Task: estimate the hybrid DFT (HSE06) result for the (101) surface of BaCaPb (P4/nmm) (13.3 Å film).
Answer: ionization energy 3.79 eV

Q: What does DFT-PBEsol give for a neutral missing gallium atom (v(Ga)) in orthorhombic Ga2 In3 N5 (Imm2) (30-atom host supercell)?
A: The net spin magnetization integrated over the cell is 2.984 μB and the highest spin moment of any atom is 0.545 μB.

Task: estimate the AM05 result for rhombohedral Al2 Te6 Zn3 (R3).
Answer: computed largest energy gap near the Fermi level 1.630 eV and computed energy gap between occupied and unoccupied states 1.630 eV

Q: What does r²SCAN+SOC give for monoclinic Ta2 Ti1 W8(001) surface (C2/m) (film 13.7 angstroms in thickness)?
A: The computed band gap is 0.00 eV.

Task: estimate the hybrid DFT (HSE06) result for trigonal Co3 Fe2 Ge1(10-10) surface (P-3m1) (film 3.4 angstroms in thickness).
Answer: computed band gap 0.00 eV

Q: What does DFT-PBEsol give for the (001) surface of TaPt2 (Pnma) (12.8 Å film)?
A: The density of states within about 0.2 eV of the Fermi energy is 0.496 states/eV per atom.

Task: estimate the DFT-PBEsol result for the (10-10) surface of RuIr3 (R-3m) (7.8 Å film).
Answer: vacuum work function 5.17 eV

Q: What does DFT-PBEsol give for bismuth replacing antimony (Bi(Sb)) in orthorhombic Sb1 Sc4 Te3 (Cmmm) (1 out of 4)?
A: The density of states within about 0.4 eV of the Fermi energy is 0.657 states/eV per atom.